Computed values

SrGaF5 (No. 87)
functional: r2SCAN shifted to the HSE06 gap
E_onset (direct absorption, α = 1/μm): 8.64 eV
theoretical absorption onset relative to the band gap: 0.33 eV
E_onset (direct absorption, α = 10/μm): 9.37 eV
absorption coefficient at 589 nm from direct transitions: 0.00 per μm
theoretical maximum power conversion efficiency of a 0.5 μm thick solar cell from direct absorption: 0.0 %